First-principles data

With r2SCAN meta-GGA, we obtain for lanthanum diffusing by the vacancy mechanism in niobium carbide in Fm-3m (on the Nb sublattice, in a pair with one Nb vacancy) (remark: in the lowest pair an atom of C has filled the Nb vacancy and left its own site empty) a Bader charge of La in the lowest-energy configuration of 1.40 e, a magnetic moment of La in the lowest-energy state of 0 Bohr magnetons, a relaxation volume Ω_rel of the lowest-energy state of 7.9 Å^3, a minimum La-C distance in the ground state of 2.42 Å and a minimum La-Nb distance in the ground state of 3.13 Å.